compound	system	functional	remark	activation barrier relative to the adsorbed state [eV]
α-cristobalite SiO2(101) with 4.9 single silanols per nm²	reaction O-MoOCl3* + NH3 → O-MoOCl2(NH2)* + HCl (co-reactant's ligand exchange; following O-H* + MoOCl4 → O-MoOCl3* + HCl; the grafted Mo is bonded to one O of the surface), 1.63 nm² cell	RPBE//r2SCAN+rVV10	r2SCAN+rVV10 missed its lab check on barriers; no saddle was found	1.18